## amorphous Ga-Zn-O with Ga:Zn = 1:5, Zn atom (bonded to 3 O and 1 H; to 4 O without the defect; 1.89 Å from the defect) at an O vacancy holding one H (charge +1; as H on metal; the missing O was bonded to 2 Ga and 1 Zn; nearest metals Ga at 1.7 Å, Zn at 2.0 Å, Ga at 2.9 Å, Zn at 3.1 Å and Ga at 3.4 Å)
LAK on r2SCAN geometries results
remark: such values missed their lab check; a learned potential made the glass
quadrupole coupling C_Q of ⁶⁷Zn: 27.1 MHz

## amorphous In-Zn oxide (In:Zn = 1:5), O atom (neighbours Zn at 1.90 Å (which has 4 O), Zn at 1.92 Å (4 O), Zn at 1.96 Å (4 O), In at 2.22 Å (5 O)), defect-free, quenched sample 1, 1 eV broadening, energy scale calibrated to ZnO's measured peak
LAK with a full core hole on r2SCAN geometries results
remark: such values missed their lab check; a learned potential made the glass
onset of the O K-edge absorption (where the cross-section reaches 0.25 Mb): 532.31 eV
centroid of the O K-edge absorption (over 528 to 548 eV): 538.57 eV
peak energy of the O K-edge absorption (the only peak): 534.2 eV

## the reaction CHC(O)CCHO* → CC(O)CCHO* + H* on Ir(100)
harmonic transition-state theory on r2SCAN+rVV10//rev-vdW-DF2 results
remark: the same calculation in rev-vdW-DF2 missed its lab check on barriers
log10 of the forward rate constant in s⁻¹ (200 °C): 3.8
log10 of the forward rate constant in s⁻¹ (300 °C): 5.5
log10 of the forward rate constant in s⁻¹ (400 °C): 6.7
log10 of the backward rate constant in s⁻¹ (300 °C, per site at unit coverages): 6.1

## InGaZnO4 in P2/m, Rh on Ga's site, Ga and Zn ordered in rows, charge -1, spin 1/2, about Cs symmetry, nucleus: Ga with 5 O at 1.87 to 2.15 Å, 5.51 Å from the atom with the most spin
hybrid DFT (HSE06) results
remark: rough, as it's sensitive to the k-mesh; the isotropic part lacks core polarization
principal ⁶⁹Ga hyperfine value (smallest in size): 5.37 MHz
principal ⁶⁹Ga hyperfine value (middle in size): 5.37 MHz
principal ⁶⁹Ga hyperfine value (largest in size): 6.74 MHz

## adsorbed CH4 on Al/Ru-terminated RuAl(110)
rev-vdW-DF2 results
zero-point energy change on adsorption: 0.01 eV
net Bader charge on the adsorbate: -0.01 e
work function change on adsorption (one adsorbate per 1.01 nm²): -0.26 eV
highest harmonic wavenumber of the adsorbate: 3072 cm-1

## HfO2(001) (monoclinic, hydroxylated, bridging OH at 7.6 nm⁻²), surface Hf atom (bonded to 6 O, and to O of the adsorbate; 1.1 Å below the adsorbate-free surface's top heavy atom) beside reacted HCOOH (split into CHO2 (on Hf) and H (on O)), surface concentration Γ = 0.95 nm⁻²
r2SCAN+rVV10 results
remark: other products may be lower
shortest bond length Hf-O: 2.05 Å
longest bond length Hf-O: 2.25 Å
bond length Hf-O (to the adsorbate): 2.18 Å

## Si(100)-(2×1) slab fully Cl-capped at the dimers, one Cl per dimer atom, etch step Cl(g) → Cl (on its neighbour Si), with none of the surface's bonds parted (the first reaction of Cl• near the Si-Si back bond of (*Si)2(*SiCl)SiCl; doped with As; As in place of a subsurface Si, two bonds from the site), lateral cell area of 1.18 nm²
rev-vdW-DF2//r2SCAN+rVV10 results
remark: r2SCAN+rVV10 missed its lab check on barriers; a lower path may exist; another bond may react more easily; semilocal DFT tends to lower or remove radicals' barriers; the etchant has already bound at the start; the saddle may be that of another motion
activation barrier (from the start of the path): 0.01 eV

## Ni(CH2CHCH2)Cp adsorbed on Ni-terminated δ-Ni2Si(100) (axes b < a < c) precovered with 4.8 I per nm², 1.05 nm² cell
rev-vdW-DF2 results
net Bader charge on the adsorbate: 0.23 e
work function change on adsorption: -0.80 eV
highest harmonic wavenumber of the adsorbate: 3144 cm-1

## wurtzite AlN in P63mc, Si on Al's site next to Y on Al's site, charge 0, spin 1/2, about C1 symmetry, nucleus: Si with 4 N at 1.76 to 1.87 Å, part of the defect and with the most spin
PBEsol on HSE06 geometries results
net spin on the atom (in its Voronoi cell): 0.198 electrons

## Si-Si bond scission of SiF3-SiF3 by water in aqueous solution (silicon cluster model), 3 additional explicit water molecules, pure water, associative mechanism
PBE0-D3(BJ)/SMD//B3LYP-D4 results
remark: this method missed its lab check; the change with temperature is unreliable
log10 of the Eyring rate per bond in s⁻¹ (80 °C, in pure water): 4.3
log10 of the Eyring rate per bond in s⁻¹ (160 °C, in pure water): 5.9

## alpha-AlF3 (01-12), 6-fold coordinated site, reaction Al(HCOO)* + 2 F* → Al vacancy + AlF2(HCOO)(g) at a top Al atom (originally bonded to 6 F), lateral cell area of 1.92 nm²
r2SCAN+rVV10 results
remark: not checked against measurements
desorption energy of the etch product: 6.53 eV

## ligand-exchange intermediate for HfI4(g) + TiCl4(g) → HfClI3(g) + TiCl3I(g), singlet state, old and new bonds both present
r2SCAN-D4//ωB97X-D3(BJ) results
remark: not checked against measurements
enthalpy at 298 K relative to the separated reactants: 6.8 kJ/mol

## a-InGaZnO (In:Ga:Zn = 1:4:1), O atom (bonded to 1 In, 1 Ga and 1 Zn; 3.18 Å from the defect) at an O vacancy (charge 0; the missing O was bonded to 1 Ga and 2 Zn; nearest metals Zn at 1.5 Å, Ga at 1.7 Å, Zn at 1.9 Å, Ga at 3.2 Å and In at 3.6 Å)
LAK on r2SCAN geometries results
remark: such values missed their lab check; a learned potential made the glass; includes a lasting rearrangement of the glass
quadrupole coupling C_Q of ¹⁷O: 3.68 MHz

## alpha-cristobalite SiO2 (101) surface carrying 4.9 × 10¹⁴ single silanols/cm², band of the antisymmetric Hf-Cl stretch of Cl bonded to Hf (one mode per cell) at the reacting site after the step Hf-O-H* + HfCl4 → Hf-O-HfCl3* + HCl (earlier: HfCl4 binds at O-H and loses Cl as HCl, then H2O replaces the grafted group's Cl with OH, releasing HCl (three times)), lateral cell size 1.6 nm²
r2SCAN+rVV10 results
remark: not checked against measurements; the product may have lower forms; less sure, as it couples to atoms that were held
infrared intensity (per cell, field normal to the surface): 0.3 km/mol

## ring-opening reaction of cyclo[CCCHCHCCHCHCH]* to adsorbed CHCHCCCHCHCCH over Rh(100)
rev-vdW-DF2 results
C-C distance in the transition state (breaking bond): 1.91 Å
magnitude of the transition state's imaginary frequency (rigid slab): 550 cm-1
net Bader charge on the adsorbate in the transition state: -0.72 e
zero-point correction to the forward barrier: -0.12 eV

## P at the fcc Cu Σ13(431)[-111] STGB, sitting substitutionally on Cu positions, solute excess counted as 3.07 solute atoms per nm²
LAK + Landauer transport results
remark: the same calculation in r2SCAN missed its lab check on pure metals' clean boundaries; may not be converged
specific resistance added to the clean boundary's: 0.329 fΩ m²
specific resistance: 0.475 fΩ m²
mean electron reflection probability: 35.4 %
Landauer conductance per area: 0.7448 ×10¹⁵ S/m²

## [WF5(OH)]/[WF5(OH)]⁻ redox pair in water
PBE0-D3(BJ)/SMD//B3LYP-D4 with no outer waters and a literature proton hydration energy results
remark: the same calculation in ωB97M-V/SMD missed its lab check; the method's mean absolute error on like measurements is 0.38 V
standard reduction potential vs SHE: 0.39 V

## N2H4* on Mo(321) with C5H5 preadsorbed at 2.4 nm⁻², simulation cell of 1.67 nm² in the surface plane
r2SCAN+rVV10//rev-vdW-DF2 results
remark: the same calculation in rev-vdW-DF2 missed its lab check on clean surfaces; the layer has a lower arrangement that the search missed; the clean surface's cell may differ in width
change in adsorption energy from the clean surface (positive if weaker): 0.40 eV

## CHOH adsorbed on Ru(10-15) precovered with 1.8 (Cp) per nm², 1.69 nm² cell
RPBE//rev-vdW-DF2 results
remark: the same calculation in rev-vdW-DF2 missed its lab check on clean surfaces
formation energy (against CH4(g), H2O(g) and H2(g)): 1.48 eV

## O-site N near the a-HfO2/a-InGaZn4O7 interface, layer: amorphous HfO2, distance from interface 2: 0.7 Å, bonded atoms: 3 Hf
DFT (r2SCAN) results
remark: one site in one model; shallow levels aren't counted; the defect moves or rebonds away from this site; includes a wider rearrangement of the stack; a more oxidized form may be more stable; its depth differs with its charge
stable charge with the Fermi level at the VBM of amorphous InGaZn4O7: 5 e
stable charge with the Fermi level at the CBM of amorphous InGaZn4O7: 4 e

## anion-substituted WZ GaN ([P] = 4.17% of anions), stress-free conditions, Ga48P2N46 computational cell, concerted polarization reversal of the whole cell via the layered hexagonal geometry
r2SCAN+rVV10 results
mean travel of the anions relative to the cations: 1.287 Å
effective charge of an anion over its travel: -2.96 e

## gaseous SbH(NHMe)2, name: hydridobis(methylamido)antimony
binary-encounter-Bethe (BEB) theory on Hartree-Fock orbitals with an ωB97M-V threshold results
remark: not checked against measurements
total electron-impact ionization cross section at 10 eV: 0.392 Å²
total electron-impact ionization cross section at 12 eV: 1.29 Å²
total electron-impact ionization cross section at 15 eV: 2.90 Å²
total electron-impact ionization cross section at 20 eV: 6.21 Å²

## rutile GeO2, Ir_Ge
DFT (r2SCAN) results
Bader charge of the Ir atom (defect charge +2): 2.26 e
Bader charge of the Ir atom (defect charge +1): 2.14 e
Bader charge of the Ir atom (defect charge 0): 1.89 e
Bader charge of the Ir atom (defect charge -1): 1.55 e

## an extra Mn atom in amorphous Si3N4, Fermi level at mid-gap
DD-PBE0 on r2SCAN geometries results
remark: not checked against measurements; a learned potential made the glass; no lower charge was tried; the guest binds to a flaw of the glass in some cells; this method may prefer other sites
most stable charge state: 0.00 e

## pristine bixbyite-type In2O3(111), surface O atom (bonded to O and 2 In; 0.2 Å below the adsorbate-free surface's top heavy atom) beside reacted F2 (split into 2 × F (on In)), surface concentration Γ = 0.56 nm⁻²
PBEsol ΔSCF on r2SCAN+rVV10 geometries results
remark: its lab check passed, but had no case like this; other products may be lower; less sure, as electrons probably drifted into a level that the hole pulls down
core-level O 1s binding energy (from the vacuum level of the adsorbate-free surface, calibrated to one measured line): 537.08 eV
core-level O 1s binding-energy shift (relative to the substrate's own line): 1.97 eV

## isolated slab with 5 metal-atom layers built from bulk P42/nmc ZrO2 in the (101) orientation, indexed with a = 3.6 Å, b = 3.6 Å, c = 5.2 Å, 1 × (3 O → 2 N) per face per 45 Å² cell
r2SCAN+rVV10 results
remark: not checked against measurements; it may have no barrier to the lower form; only metastable
energy above the lowest structure found for this film: 3 meV per cation

## pristine TiN(100), surface N atom (bonded to 5 Ti, and to Ti of the adsorbate; level with the adsorbate-free surface's top heavy atom) beside the adsorbed product of the step Ti(OiPr)4 → Ti(OiPr)3* + OiPr*, surface concentration Γ = 0.86 nm⁻²
PBEsol ΔSCF on r2SCAN+rVV10 geometries results
remark: its lab check passed, but had no case like this; not fully relaxed in its magnetic state; the product may have lower forms; the hole is probably overscreened in this small cell
core-level N 1s binding energy (from the Fermi level, calibrated to one measured line): 397.72 eV
core-level N 1s binding-energy shift (relative to the substrate's own line): 0.28 eV

## bare amorphous Al2O3, surface Al atom (bonded to 3 O, and to Ru of the adsorbate; 0.5 Å below the adsorbate-free surface's top heavy atom) beside intact adsorbed RuCp2, coverage 0.90 per nm²
HSE06 ΔSCF on r2SCAN+rVV10 geometries results
remark: its lab check passed, but had no case like this; one small patch, and a learned potential made the glass; a bond of the surface opens
core-level Al 2p3/2 binding-energy shift (relative to the substrate's own line): 0.27 eV

## HfSiO4 in I41/amd, Cu on Hf's site, charge -2, spin 1/2, about C2v symmetry, nucleus: Cu with 4 O at 2.06 to 2.11 Å, part of the defect and with the most spin
PBEsol on HSE06 geometries results
remark: transition-metal guests' couplings missed their lab check; the orbital term is left out, and may be large
axial ⁶³Cu hyperfine coupling b (A∥ = a + 2b): -252 MHz

## amorphous Ga-Zn-O with Ga:Zn = 1:1, Zn atom (with a share of the trapped electrons; neighbours O at 1.90 and 2.09 Å; nearest metal Zn at 2.62 Å; 1.56 Å from the defect) at an O vacancy (charge 0; the missing O was bonded to 1 Ga and 3 Zn; nearest metals Zn at 1.6 Å, Zn at 1.6 Å, Zn at 1.9 Å, Ga at 2.2 Å and Ga at 3.2 Å)
DFT (r2SCAN) results
remark: such values missed their lab check; a learned potential made the glass
quadrupole coupling C_Q of ⁶⁷Zn: 35.7 MHz
field-gradient asymmetry η: 0.80

## a-InGaZnO (In:Ga:Zn = 1:1:2), Zn atom (bonded to 4 O and 1 H; to 4 O without the defect; 2.08 Å from the defect) at an O vacancy with one H 3.7 Å away (charge -1; as H on metal; the missing O was bonded to 2 Ga and 1 Zn; the metals nearest to the vacant site are Zn at 1.4 Å, In at 1.9 Å, Zn at 2.3 Å, Ga at 3.0 Å and Zn at 3.3 Å)
LAK on r2SCAN geometries results
remark: such values missed their lab check; a learned potential made the glass; metals trap two of the electrons, and in HSE06 such forms are almost never as stable as charge +1
quadrupole coupling C_Q of ⁶⁷Zn: -13.3 MHz

## Ge-Si bond breaking by HF(aq) plus H3O⁺(aq) in SiGe modeled as a GeH2(SiH3)-SiH3 cluster, 3 additional explicit waters, 1 M preassociated etchant, dissociative mechanism
ωB97M-V/C-PCM//B3LYP-D4 results
remark: this method missed its lab check; ωB97M-V's barriers for Ge and SiGe are far above those from measured etch rates
Gibbs energy barrier at 25 °C (largest rise from the reactants or any minimum reached first): 190.4 kJ/mol
log10 of the Eyring rate per bond in s⁻¹ (25 °C, 1 mol/L of preassociated etchant): -20.6